r2SCAN gives low-density amorphous InGaZnO4 (5.24 g/cm³) with one O atom replaced by F (O site, pre-defect bonds 1.86/1.90 Å to Ga and 2.03/2.27 Å to Zn, EF = EC, vs. ½F2 and ½O2) (remark: a learned potential made the glass; not checked against measurements; one site in one model) a formation energy (charge +1) of -0.33 eV.